compound; symmetry; system; method; remark; total spin population on the Si atoms [electrons]; total spin population on the Zn atoms [electrons]
diamond cubic Si; Fd-3m; interstitial Zn, charge +1, spin 1/2, about Td symmetry; PBEsol on HSE06 geometries; probably depends on the cell's size; 0.84; 0.16